DFT results

With GGA-PBEsol, we obtain for the (100) surface plane of Nb<sub>2</sub>ZrN (#129) (9.8-Å-thick slab) an electron work function of 3.51 eV.
With GGA-PBEsol, we obtain for the (010) surface plane of La<sub>5</sub>BaSb<sub>6</sub> (#12) (13.9-Å-thick slab) (remark: doubtful: this method may have relaxed the cell to another structure than the given one) an electron work function of 3.68 eV.
Calculations on the (010) surface plane of GaY<sub>3</sub>Se<sub>2</sub> (#71) (8.6-Å-thick slab) with r2SCAN+rVV10 yield an electron work function of 3.37 eV.
Calculations on the (001) surface plane of InCuAu (#139) (20.4-Å-thick slab) with rMS-RPBEl yield an electron work function of 4.12 eV.